Computed values

MoCo5Si4 (P4/mmm); rev-vdW-DF2; calculated band gap E_g: 0.00 eV
monoclinic Ca2Mg2AgAu3Zn2 (C2), lattice fixed to that of Sr2Mg2AgAu3Zn2; DFT-r2SCAN; calculated band gap E_g: 0.00 eV
monoclinic TaNb2Mo8 (C2/m), +2% equibiaxial strain in (001), other strain components zero; DFT-PBEsol; calculated band gap E_g: 0.00 eV
monoclinic In2HfSiO7 (Cm); GW (G0W0 from HSE06); calculated band gap E_g: 5.24 eV
tetragonal HfVO4 (I4_1md), under uniaxial strain of +1.5% in the [100] direction; DFT-PBEsol; calculated band gap E_g: 0.00 eV
orthorhombic NiAu2CuSn2 (Immm); TM; calculated band gap E_g: 0.00 eV
layered LiTiS2 (P-3m1); DFT-PBEsol; calculated band gap E_g: 0.00 eV
trigonal SrMgNi2Si2 (P-3m1); DFT-HSE06; calculated band gap E_g: 0.00 eV
tetragonal Rh4Zn3As (I4/mmm), lattice fixed to that of Rh4Zn3Sb; MS-B86bl; calculated band gap E_g: 0.00 eV
tetragonal SrPbSn2O6 (I-42m); evGW0@r2SCAN; calculated band gap E_g: 3.68 eV
Pt3Mn4 (R3); DFT-HSE06 (remark: not the ground state); calculated band gap E_g: 0.00 eV
PrScSb (I4/mmm); DFT-PBEsol; calculated band gap E_g: 0.00 eV